DFT results

With LDA, we obtain for a Zn dopant on a Ga site in tetragonal LiAgGa₂S₄ in I4̄2m, No. 121 (1 out of 8) (remark: doubtful: the moment doesn't fit the electron count, so bands are partly filled on this k-mesh) a net spin moment of the cell of 0.868 μB and a largest spin moment on one atom of 0.083 μB.